First-principles data

GFN1-xTB (tight binding) run on InGa2BN4 (P3m1) finished: volume = 12 Å³ per atom
GGA-PBE run on GaAl₃N₄ (Cm) (remark: doubtful: it includes the strain energy of another functional's geometry) finished: energy relative to the Pm order with 33% unlike pairs = 0.559 meV/atom
r²SCAN run on Ta₄Mo₂RuCo (R-3m) finished: magnetic moment = 0.2 μB per atom
GGA-PBEsol run on Y₂InGaO₆ (P-6m2), -1% strain applied along the [1-100] axis finished: volume = 13 Å³ per atom